First-principles data

| formula | system | method | remark | reactive adsorption energy relative to the gas-phase molecule (negative = exothermic) [eV] |
|---|---|---|---|---|
| EtOH adsorbed on bare θ-TaN(0001), ending in Ta | coverage 1.12 per nm², reacted: split into C2H5O (on Ta) and H (on Ta), 1 O-H bond opened | r²SCAN+rVV10 | this method missed its lab check; the surface is metastable, as it has a lower form; other products may be lower | -4.00 |